Simulation summary

cubic Sr2MnFeO6 [Fm-3m, No. 225] by HSE06 => theoretical E_gap 0.00 eV
GdAlO3 [Pm-3m] by r²SCAN => net spin moment 0.00 μ_B/atom
triclinic C13H10CuN2O6 [P-1, No. 2] by r2SCAN+rVV10 shifted to the HSE06 gap => photon energy at which the direct absorption coefficient reaches 1 μm⁻¹ 3.59 eV, theoretical energy difference ΔE (absorption onset minus band gap) 0.07 eV, photon energy at which the direct absorption coefficient reaches 10 μm⁻¹ 4.38 eV, α at 589 nm (direct transitions only) 0.00 per μm, limiting efficiency of a 0.5-micrometre-thick solar cell based on the direct absorption spectrum 0.6 %
trigonal Ce2ONSe [P3m1, No. 156] by r²SCAN => local magnetic moment on N -0.06 μB, local magnetic moment on Se -0.03 μB
monoclinic LiCeO2 [P21/c, No. 14] by r2SCAN+U => electron effective mass m* along a direction tilted 14° from the reciprocal axis a* 1.5 m0, electron mass 14° off the c-axis 4.5 m0, m_e*[010] 10 m0
rhombohedral Sc8C3ON3 [R-3m, No. 166] by r²SCAN => EFG tensor eigenvalue V_zz for N -0.95 ×10²¹ V/m², asymmetry parameter of the electric field gradient at N 0.08, N NQCC (absolute value) 0.469 MHz, maximum nitrogen nuclear quadrupole resonance (NQR) frequency 0.361 MHz
Ni2IrSn [P4/mmm] by r²SCAN => average net Bader charge per Ni atom 0.02 e, average net Bader charge per Ir atom -0.87 e, average net Bader charge per Sn atom 0.84 e
tetragonal Ni8Bi8SI [P4, No. 75] by r²SCAN => g(E_F) 0.52 per eV per atom